DFT results

Y3Au2Zn (P4/mmm), (110) surface, 5.0 Å film
functional: DFT-HSE06
remark: doubtful: it includes the strain energy of another functional's geometry
surface energy per unit area: 1.10 J/m^2

Ca2Ir2GaAl (C2/c), (001) surface, 6.2 Å film
functional: DFT-PBEsol
surface energy per unit area: 1.24 J/m^2

(11-20) trigonal NbTi<sub>2</sub>SiC<sub>4</sub> surface (#156), 6.5 Å thick
functional: DFT-r2SCAN
surface energy per unit area: 1.99 J/m^2

(001) triclinic SrPS<sub>4</sub> surface (#2), 14.9 Å thick
functional: PET-MAD-S 1.6 (machine-learned potential)
surface energy per unit area: 0.24 J/m^2

Mg5Zn (P-6m2), (11-20) surface, 4.7 Å film
functional: DFT-HSE06
remark: doubtful: it includes the strain energy of another functional's geometry
surface energy per unit area: 0.79 J/m^2

(11-20) trigonal RbPtO<sub>6</sub>I surface (#149), 5.2 Å thick
functional: TM
remark: doubtful: it includes the strain energy of another functional's geometry
surface energy per unit area: 0.89 J/m^2

(010) orthorhombic ScRh<sub>6</sub>Ga<sub>5</sub> surface (#65), 12.8 Å thick
functional: DFT-PBEsol
surface energy per unit area: 1.64 J/m^2

monoclinic scandium(III) selenide (Sc<sub>2</sub>Se<sub>3</sub>) (#11), (010) slab, 5.7 Å thick
functional: PET-OMat-S (machine-learned potential)
surface energy per unit area: 0.68 J/m^2

AlB2-type VB2 (P6/mmm), (10-11) surface, 3.9 Å film
functional: DFT-HSE06
remark: doubtful: it includes the strain energy of another functional's geometry
surface energy per unit area: 2.63 J/m^2

La4YCu5 (P4/mmm), (110) surface, 5.0 Å film
functional: BLYP
remark: doubtful: it includes the strain energy of another functional's geometry
surface energy per unit area: 0.74 J/m^2

rock-salt SrS (Fm-3m), (001) surface, 12.0 Å film
functional: DFT-PBEsol
surface energy per unit area: 0.44 J/m^2

TaVSi (Pnma), (001) surface, 11.8 Å film
functional: SCAN+rVV10
remark: doubtful: it includes the strain energy of another functional's geometry
surface energy per unit area: 3.22 J/m^2

(001) orthorhombic CsClF<sub>2</sub> surface (#58), 9.7 Å thick
functional: DFT-PBEsol
surface energy per unit area: 0.13 J/m^2

(11-20) rhombohedral KTiS<sub>2</sub> surface (#160), 5.3 Å thick
functional: TM
remark: doubtful: it includes the strain energy of another functional's geometry
surface energy per unit area: 0.49 J/m^2

(110) tetragonal CsKPdH<sub>2</sub> surface (#107), 9.0 Å thick
functional: DFT (LDA)
surface energy per unit area: 0.26 J/m^2

(100) tetragonal CaIrFeGe<sub>2</sub> surface (#119), 4.1 Å thick
functional: PET-OMat-S (machine-learned potential)
surface energy per unit area: 1.16 J/m^2